| compound | symmetry | case | method | remark | conduction-band effective mass [mₑ] |
|---|---|---|---|---|---|
| ordered Mg0.5Zn0.5Te0.25S0.75 | Cm | - | PBEsol | - | 0.17 |
| NbVO5 | Cc | - | PBEsol | doubtful | 1.73 |
| AgSc4AlSe8 | P-42m | -1.2% uniaxial strain along [100] | LDA | doubtful | 2.44 |
| Ag2CdSiS2Se2 | C2 | -1.6% [010] uniaxial strain | r2SCAN+D3(BJ) | - | 0.17 |
| Ba2P2O7 | C2/m | - | r²SCAN | - | 0.55 |
| C12H14N4O2 | P21/c | - | HSE06+D3 | - | 2.58 |
| ordered Sn2.5Si0.5N4 | R-3m | - | AM05 | - | 0.13 |
| Cd2HgMgTe4 | Cm | - | SCAN+rVV10 | - | 0.06 |
| In2Ga2SnO8 | C2/m | - | PBEsol | - | 0.21 |
| Cs2HAuBr6 | I4/mmm | same cell size and shape as Cs2HAuI6 | HSE06 | - | 1.50 |
| CH4N2Se | Pmc21 | same cell size and shape as CH4N2S | rVV10 | doubtful: a control may not isolate what it is meant to, or may not be quite as described | 1.50 |
| ordered In0.25Ga0.75S | R3m | P = 2 GPa | rev-vdW-DF2 | - | 0.16 |
| ordered Al0.5Ga0.5N | P3m1 | +2.4% [11-20] uniaxial strain | r²SCAN | - | 0.25 |
| C6H6In2F2O4 | P-1 | P = 0.5 GPa | rVV10 | - | 0.96 |
| MgLi2SiTe4 | I-42m | - | vdW-DF-cx | - | 0.34 |
| Na4GaCl5 | C2/m | -1% isotropic strain within the (001) plane | PBEsol | - | 1.26 |
| Pb2Hg2ZnTe5 | I-4m2 | same cell size and shape as Cd2Hg2ZnTe5 | mTASK | - | 0.35 |
| MgAgAs-type TiPtGe | - | +2.4% isotropic strain within the (110) plane | HSE06 | doubtful | 2.12 |
| SbS2 | C2/m | +3% isotropic strain within the (001) plane | r2SCAN+D3(BJ) | - | 0.83 |
| Rb2PbHfSe4 | P2/m | - | PBEsol | doubtful | 0.51 |
| LiMgFeO3 | Imm2 | - | r²SCAN | - | 3.25 |
| Be3Zn3S4Te2 | P3m1 | - | BEEF-vdW | - | 0.23 |
| KGaBr6 | P1 | -1% [001] uniaxial strain | PBEsol | doubtful | 1.94 |
| Cu2InGaS4 | I-42m | at 1.5 GPa | HSE06 | - | 0.18 |
| NaAs3O4Br2 | Amm2 | - | PBEsol | - | 0.38 |
| C9H6FNO3S | P-1 | - | r2SCAN+D3(BJ) | - | 3.24 |
| La2ScLuO6 | Pm | same cell size and shape as La2YLuO6 | r²SCAN | - | 1.53 |
| YSc2Al3N6 | Cm | - | r²SCAN | - | 0.37 |
| ordered W0.75Mo0.25S2 | Imm2 | - | GFN1-xTB (tight binding) | doubtful: it relaxed to a cell whose proportions differ from the given one's by over 8% | 0.82 |
| ordered Zr0.5Ti0.5S3 | P-1 | - | r2SCAN+D3(BJ) | - | 0.90 |
| Y2SiMoO8 | I-4 | - | r²SCAN | - | 2.70 |
| CdPbSSe | R3m | - | r²SCAN | - | 0.67 |